Calculated properties

With r2SCAN, we obtain for orthorhombic Cu₃Mo₂O₉ (#62) a total magnetic moment per atom of 0.00 Bohr magnetons per atom. Calculations on hexagonal MnCuSn (#186) with r2SCAN yield a total magnetic moment per atom of 1.35 Bohr magnetons per atom. Calculations on Mn5Ge2P (Cmcm) with r2SCAN (remark: the magnetic order is undecided) yield a total magnetic moment per atom of 1.85 Bohr magnetons per atom. Calculations on PbCuBS3 (C2/m) with r2SCAN yield a total magnetic moment per atom of 0.00 Bohr magnetons per atom. With HSEsol, we obtain for tetragonal Au₆TeS₂ (#134) a total magnetic moment per atom of 0.00 Bohr magnetons per atom. Calculations on tetragonal AgHg₂InTe₄ (#82) with HSEsol yield a total magnetic moment per atom of 0.00 Bohr magnetons per atom. Calculations on half-Heusler UNiSn with r2SCAN yield a total magnetic moment per atom of 0.00 Bohr magnetons per atom. Calculations on tetragonal Rb₂NaGdF₆ (#87) with r2SCAN (remark: the magnetic order is undecided) yield a total magnetic moment per atom of 0.70 Bohr magnetons per atom.